Calculated properties

1. Mo4Pt intermetallic (R-3m): r2SCAN (remark: without LO-TO splitting) highest optical phonon frequency at Γ 238 cm-1
2. gallium nitride (GaN), ε_biax = +1% in the (10-10) plane: r2SCAN softest optical mode frequency at q = 0 (negative if unstable) 142.0 cm-1, ⟨ε_∞⟩ 5.496, n_∞ (orientational average) 2.344 [experiment: unstrained GaN (hexagonal, P63mc): electronic permittivity 5.35 (298 K); unstrained GaN (wurtzite, P63mc): refractive index 2.4 (at 555 nm, 300 K)]
3. gallium aluminum arsenide (GaAlAs2) (Pmm2): r2SCAN+D4 theoretical E_g 1.7 eV
4. HfSi2C3 (Imm2): HSE06 theoretical E_g 1.2 eV
5. Hf2TeSe4S2 (C2): DD-r2SCANH theoretical minimum vertical band gap 2.345 eV
6. palladium oxide (Pd3O8) (R-3), same cell size and shape as Ni3O8: r2SCAN density of states within about 0.4 eV of the Fermi energy 0.465 states/eV per atom
7. aluminum phosphide (AlP) (P4_2/mnm): GFN1-xTB (tight binding) ΔE relative to the ZB phase 41.36 meV/atom
8. InAl2AsP2 (P3m1): HSE06 theoretical E_g 2.0 eV
9. Ag4Al4S5O3 (P1): MACE-MPA-0 (machine-learned potential) cell volume per atom 19 Å³ per atom
10. LaY3Te4F4 (P2/m): LDA (remark: doubtful: it includes the strain energy of another functional's geometry) heat of formation -2.6 eV atom⁻¹
11. Ag4Al intermetallic (Immm), at 15 GPa: r2SCAN longest Al–neighbour distance in the first coordination sphere 2.831 Å, ΔV/V_0 -10.01 %
12. Zr4AuAg intermetallic (P4/mmm): MACE-MPA-0 (machine-learned potential) (remark: without LO-TO splitting) highest optical phonon frequency at Γ 200 cm-1